Calculated properties

GaAl2N3 (gallium aluminum nitride) [P-3m1, no. 164], (11-20) slab, 8.7 Å thick film; DFT-LDA; ionisation energy: 4.96 eV
(10-10) α-lithium iodate surface, 14.0 Å thick film; WC; ionisation energy: 6.47 eV
PtS2 [P-3m1], sheet, 1 layer; HSE06 hybrid DFT; ionisation energy: 7.04 eV
KAuCl4 [I4/mcm], (100) surface, 3.5 Å film; DFT-LDA; ionisation energy: 7.09 eV
(010) ordered Ge0.5Si0.5O2 surface [Cc, no. 9], 8.9 Å thick film; DFT (PBEsol); ionisation energy: 6.91 eV
Cd2PI [R3m], (11-20) surface, 8.7 Å film; PBE+D3; ionisation energy: 5.16 eV
zinc-blende BeS [F-43m], (110) surface, 20.7 Å film; HSE06@PBE; ionisation energy: 7.06 eV
tetradymite-type Bi2Se2Te, atomically thin sheet, 1 ML; PBE+D3(BJ); ionisation energy: 5.90 eV
ordered As2S1.5Se1.5 [Cm, no. 8], atomically thin sheet, 1 ML; PBEsol+D3(BJ); ionisation energy: 5.30 eV
antimony sulfide (Sb2S3) [C2/m, no. 12], atomically thin sheet, N = 2 layers; PBE+D3(BJ); ionisation energy: 5.85 eV
tetragonal bismuth chloride oxide, atomically thin sheet, N = 2 layers; HSE06@PBE; ionisation energy: 8.21 eV
wurtzite ZnTe [P63mc], (11-20) surface, 8.6 Å film; AM05; ionisation energy: 5.29 eV; vs observed: ZnTe (F-43m): ionisation energy 5.79 eV
niobium(V) oxide (Nb2O5) [Pmmn, no. 59], (010) slab, 19.3 Å thick film; DFT (PBEsol); ionisation energy: 5.82 eV; vs observed: Nb2O5 (phase not stated): ionisation energy 7.79 eV
ScGaAlN3 (scandium gallium aluminum nitride) [P3m1, no. 156], (11-20) slab, 4.8 Å thick film; DFT (PBEsol); ionisation energy: 4.51 eV
(11-20) Ga2AlP2Sb surface [P3m1, no. 156], 8.1 Å thick film; HSE03; ionisation energy: 5.32 eV
(11-20) ordered Mg0.5Zn0.5Te surface [P3m1, no. 156], 8.9 Å thick film; PW91; ionisation energy: 5.67 eV
Hf2ZrSe3S3, atomically thin sheet; PW91; ionisation energy: 6.02 eV
In2Ga4SeS5 [Cm], sheet, 1 layer; r²SCAN+D3(BJ) (remark: doubtful); ionisation energy: 6.27 eV
boron nitride (BN) [Fmm2, no. 42], atomically thin sheet, 1 ML; optB88-vdW; ionisation energy: 6.11 eV
(11-20) ordered Ga0.5Al0.5P surface [R3m, no. 160], 7.8 Å thick film; r2SCAN meta-GGA; ionisation energy: 5.87 eV
YSc2N3 [Cmcm], (001) surface, 4.7 Å film; r2SCAN meta-GGA; ionisation energy: 3.20 eV
Mg4SeTe3 [Cm], (010) surface, 11.3 Å film; DFT (PBE); ionisation energy: 5.84 eV
In2Ga2Te3Se, sheet; DFT (PBE) (remark: doubtful); ionisation energy: 5.29 eV
(11-20) CuPt-ordered InAs0.5Sb0.5 surface, 4.5 Å thick film; DFT (PBEsol); ionisation energy: 4.96 eV